First-principles data

crystal & symmetry & case & method & remark & result \\
\hline
SnWS2Se2 & No. 160 & at 4.5 GPa & rev-vdW-DF2 & doubtful: the average over energy may be far from the value at the Fermi level itself, and can even change the other way & N(E) within ~0.2 eV of EF 0.314 states/eV per atom \\
VRuLaSi2 & No. 119 & - & r2SCAN meta-GGA & - & N(E) within ~0.2 eV of EF 0.677 states/eV per atom; spin polarisation of the electronic states near the Fermi level 57.28 %; G_VRH 51.86 GPa; Hill-averaged Young's modulus 134.9 GPa; elastic constant C11 170.7 GPa; elastic constant C12 74.83 GPa \\